Compound & Symmetry & Case & Theory & Remark & Result \\
\hline
In$_{3}$Al$_{3}$NP$_{5}$ & P3m1 & - & HISS & - & atomic volume 21 Å3/atom \\
Na$_{2}$YScSe$_{4}$ (sodium yttrium scandium selenide) & P2/m & - & GGA-PBEsol & - & harmonic mean of the directional hole effective masses 0.384 mₑ; Hill shear modulus 27.87 GPa; modulus of elasticity (Hill average) 68.96 GPa; polycrystalline Poisson's ratio ν (Hill average) 0.237; v$_{L}$ (polycrystal) 4.317 km/s; isotropic aggregate V$_{S}$ 2.534 km/s \\
NaFe$_{2}$IO$_{6}$ & R3 & - & PBEsol+DMFT & - & largest persistent d-electron local moment in the paramagnet 4.695 μB; max. instantaneous d moment 4.723 μB \\
intermetallic LaAu$_{2}$ZnGa$_{2}$ & P-3m1 & - & r2SCAN meta-GGA & - & ab-plane electron-phonon resistivity at 300 K 30.73 uOhm cm; 300 K lattice-scattering resistivity along c 70.67 uOhm cm; electron-phonon coupling constant λ 0.906; 300 K electron mean free path 3.946 nm \\
Heusler Co$_{2}$MnGa & Fm-3m & +3% strain applied along the [111] axis & HSE06 hybrid DFT & doubtful & elastic strain energy 8.485 meV atom⁻¹; σ (uniaxial, tension positive) 6.174 GPa \\
ZrTaTi$_{2}$Ge$_{2}$ (zirconium tantalum titanium germanide) & P4mm & - & r2SCAN meta-GGA & - & lowest zone-center optical phonon frequency (negative if imaginary) 103.3 1/cm \\
Ag$_{2}$P$_{2}$O$_{7}$ & C2/m & shear strain of +1.12% between the [001] and [010] directions & r2SCAN meta-GGA & - & average nearest-neighbor distance 1.637 Å; shortest O nearest-neighbour distance 1.510 Å; maximum first-shell O–neighbour separation r$_{max}$ 1.583 Å \\
intermetallic Hf$_{2}$Mn$_{2}$Al$_{3}$ & P6/mmm & - & DFT-LDA & not the ground state & atomic volume 15 Å3/atom \\
CdO & I4/m & +1.2% uniaxial strain along [100] & PET-OMAD-S (machine-learned potential) & - & elastic strain energy 0.313 meV atom⁻¹; σ (uniaxial, tension positive) 0.459 GPa \\
W2Si3C5 & P3m1 & - & DFT-LDA & - & density of states N(E) averaged over approximately E$_{F}$ ± 0.2 eV 0.359 states/eV per atom \\
Cd$_{4}$Se$_{3}$O & Cm & - & GGA-PBEsol & - & formation energy per atom -0.6 eV/atom \\
Sr$_{3}$LaY$_{3}$O$_{9}$ (strontium lanthanum yttrium oxide) & R3 & - & r2SCAN meta-GGA & - & formation energy per atom -3.4 eV/atom \\